aq. reaction producing Si(OH)2(OCH3)(OSiH3) + H2O from Si(OH)2(CH3)(OSiH3) + H2O2, undissociated molecules at 1 mol/L in pure water, no explicit solvent
functional: LC-ωPBE-D3(BJ)/SMD//B3LYP-D4
remark: checked against only a few measurements
G(products) − G(reactants) at 25 °C: -326.1 kJ/mol

V2AlC (space group P6_3/mmc), Cl bound to the V vacancy, Cl next to 3 V, one Al atom moved from its own site to a site of V
functional: r2SCAN
remark: not checked against measurements
interstitial Cl–vacancy binding energy without zero-point correction (positive = attractive): 3.54 eV
vacancy trapping energy of interstitial chlorine with zero-point correction (positive when trapping is favorable): 3.55 eV

amorphous In-Ga-Zn oxide (In:Ga:Zn = 1:3:6), H on metal at an O vacancy holding two H (charge 0)
functional: HSE06 on r²SCAN geometries
remark: such values missed their lab check, which had only other elements; a learned potential made the glass; some sites include a lasting rearrangement of the glass
magnitude of the ²H quadrupole coupling constant C_Q (e²qQ/h), mean of 4 sites bonded to 2 Zn: 0.061 MHz

amorphous indium gallium zinc oxide with an atomic ratio of In:Ga:Zn = 2:3:1, O atom (bonded to 1 In, 2 Ga and 1 Zn; 2.80 Å from the defect) at an O vacancy holding one H (charge +1; as H on metal; the missing O was bonded to 2 In and 1 Ga; nearest metals Ga at 1.9 Å, In at 1.9 Å, In at 2.5 Å, Ga at 2.9 Å and Zn at 3.0 Å)
functional: LAK on r²SCAN geometries
remark: such values missed their lab check; a learned potential made the glass
¹⁷O C_Q: 2.94 MHz

hydrogen interstitial (H_i) in low-density amorphous InGaZnO4, density 5.24 g/cc, charge +1, as a hydroxyl whose O is bonded to Zn at 2.00 Å, Zn at 2.06 Å, Zn at 2.11 Å, with the next O 1.76 Å from H
functional: r2SCAN
remark: a learned potential made the glass; this method's wavenumbers just missed their lab check
harmonic vibrational frequency of the O-H stretch: 3275 cm⁻¹
interatomic distance of the O–H bond: 0.987 Å
Bader net charge on hydrogen: 0.61 e

subsurface S_i below the stepped Rh(211) surface, 1.4 S atoms/nm², most stable site 2.15 to 4.3 Å deep
functional: RPBE on rescaled rev-vdW-DF2 geometries
remark: the same calculation in rev-vdW-DF2 missed its lab check on pure metals; metastable, as a structure with a displaced host atom lies lower
E_abs(S) relative to gas-phase H2S minus H2 (negative = energetically favorable): 2.19 eV
energy relative to adsorbed S: 4.22 eV

gas-phase dissociation Sc(NH2)(OEt)2⁻ → Sc(NH2)(OEt) + OEt⁻
functional: ωB97M-V//ωB97X-D3(BJ)
remark: not checked against measurements
0 K dissociation energy: 3.54 eV

m-ZrO2, defect pair of an O self-interstitial and an O self-interstitial, charge +1, at a 3-fold site of O, C1 symmetry, local vibrational mode: the 2nd highest of 2, mainly a stretch of O-O
functional: RPBE at r²SCAN's lattice
remark: its lab check passed, but had no case like this
harmonic wavenumber ν̃: 891 cm⁻¹

baddeleyite-type HfO2, defect pair of a Nb-for-Hf substitution and a N interstitial, charge -1, spin 1/2, about C1 symmetry, nucleus: Hf with 7 O at 2.02 to 2.28 Å, 3.28 Å from the atom with the most spin
functional: HSE06
remark: this charge is never the stable one
N↑ − N↓ in the atom's Voronoi cell: 0.000 electrons

Si3N4/GaN stack with interfaces on the polar GaN faces, N atom (bonded to 3 Si at 1.71 to 1.80 Å; 0.0 Å from the defect's centre; 3.2 Å into the amorphous Si3N4 from the interface at the Ga face (0001) of GaN) at an N dangling bond (backed by two Si) (charge -1; 3.2 Å into the amorphous Si3N4 from the interface at the Ga face (0001) of GaN) in a stack
functional: HSE06
remark: one small model of the interface; the defect has rebonded away from its first site
net charge on N from ground-state IAO population analysis: -1.14 e

gaseous InEt, name: ethylindium
functional: binary-encounter-Bethe (BEB) theory on Hartree-Fock orbitals with an ωB97M-V threshold
remark: this method missed its lab check
total electron-impact ionization cross section at the peak: 10.6 Å²

aqueous conversion of [Zn(CH2N5)2(OH)(H2O)]⁻ (distorted tetrahedral, singlet, ligand bound by 2 ring N) to [Zn(CH2N5)2(OH)(H2O)2]⁻ (trigonal bipyramidal, singlet, ligand bound by 2 ring N), balanced by liquid water; ligand, in any protonation state: 5-aminotetrazolate
functional: ωB97M-V/SMD//B3LYP-D4 with no outer waters
remark: not checked against measurements
standard Gibbs energy change (ΔG°, 25 °C): 12.7 kJ/mol

ferroelectric Pca2_1 Hf0.5Zr0.5O2(001) film sandwiched between O-terminated RuO2(100) electrodes under short-circuit conditions, 8 cation planes thick, ordered alloy, rutile RuO2 strained to fit the film, abrupt single-domain model, polarization counted from cubic fluorite, with 1/2 O removed for each outermost cation at its top interface, polarized away from the top interface
functional: r²SCAN+rVV10
remark: not checked against measurements; sensitive to spin; sensitive to spin in the reference capacitor; the reference film became distorted at an interface
ΔΦBn (top interface, vs. stoichiometric interface): -1.56 eV

decomposition CH3NH* → CH3* + NH* on MoSi2(110) (tetragonal, Mo/Si-terminated)
functional: optB88-vdW//rev-vdW-DF2
remark: the same calculation in rev-vdW-DF2 missed its lab check
activation barrier relative to the adsorbed reactant: 1.59 eV

near-interfacial V_O defect with one H atom added, a-La2O3 on a-SiO2, 0.3 Å into the amorphous SiO2 from interface 1
functional: r2SCAN
remark: one site in one model; the passivant doesn't stay bonded at the defect; includes a wider rearrangement of the stack; an unsure charge correction; its depth differs with its charge; not checked against measurements
hydrogen binding energy (positive when bound, relative to the free atom) for EF at the top of the valence band of amorphous La2O3: 3.79 eV

clean GaSb(110) surface, etch step (*F)2GaF2 → the surface without it + GaF3(g) (GaF3 leaving; once the site has reacted with 3 F2), 1.58 nm² cell
functional: HSE06-D3(BJ)//r²SCAN+rVV10
remark: not checked against measurements; other bonds change too; the products lie above the transition state; the saddle covers only part of the step
overall barrier including desorption (largest rise from any state to a later one): 1.78 eV